First-principles data

Crystal	Symmetry	Theory	Calculated smallest valence-to-conduction band gap at the same k-point [eV]
C26H17F2NO4	P-1, #2	mBEEF	3.130